Calculated properties

formula & case & theory & remark & Hf 4f7/2 binding energy (referenced to the vacuum level of the adsorbate-free surface, calibrated to one measured line) [eV] \\
\hline
hydroxylated m-HfO2(-111) surface with terminal OH, bridging OH and H2O coverages of 2.3, 2.3 and 2.3 nm⁻² & surface Hf atom (bonded to 6 O, and to N of the adsorbate; 1.9 Å below the adsorbate-free surface's top heavy atom) beside reacted Hf(NMe2)4 (split into C6H19HfN3 (with H from the slab, on Hf and O) and C2H7N (with H from the slab, with no bond to the surface)), θ = 0.76 nm⁻² & HSE06 ΔSCF on r²SCAN+rVV10 geometries & its lab check passed, but had no case like this; its calibration, in a metal, may not carry over; other products may be lower; less sure for a transition metal in a compound & 20.77 \\